{"formula": "low-density amorphous structure of InGaZnO4 at 4.75 grams per cubic centimetre", "case": "O atom (neighbours Ga at 1.84 Å (which has 4 O), Zn at 1.88 Å (3 O), Ga at 1.98 Å (3 O); 3.1 Å from the defect) at an O vacancy (charge 0; the missing O was bonded to 1 Ga and 2 Zn; nearest metals Ga at 1.5 Å, Zn at 1.7 Å, Zn at 2.8 Å, In at 3.1 Å and Ga at 3.6 Å)", "xc": "LAK on r2SCAN geometries", "remark": "such values missed their lab check; a learned potential made the glass", "C_Q (e²qQ/h) of ¹⁷O [MHz]": 4.82, "asymmetry parameter of the nuclear quadrupole interaction": 0.37}
{"formula": "indium zinc oxide (amorphous, 2 In per 1 Zn)", "case": "O atom (bonded to 2 In and 1 Zn; 3.12 Å from the defect) at an O vacancy (charge +2; the missing O was bonded to 3 In; nearest metals In at 2.2 Å, In at 2.2 Å, In at 2.8 Å, In at 3.3 Å and In at 3.6 Å)", "xc": "LAK on r2SCAN geometries", "remark": "such values missed their lab check; a learned potential made the glass; includes a lasting rearrangement of the glass", "C_Q (e²qQ/h) of ¹⁷O [MHz]": 4.57}
{"formula": "amorphous multicomponent oxide with In, Ga and Zn cations in a mole ratio of 2:1:2", "case": "O atom (bonded to 1 In and 3 Zn; 2.98 Å from the defect) at an O vacancy (charge 0; the missing O was bonded to 1 In, 1 Ga and 2 Zn; nearest metals Zn at 1.5 Å, Ga at 1.7 Å, In at 1.9 Å, Zn at 2.6 Å and Zn at 3.6 Å)", "xc": "HSE06 on r2SCAN geometries", "remark": "such values missed their lab check; a learned potential made the glass", "C_Q (e²qQ/h) of ¹⁷O [MHz]": 1.55}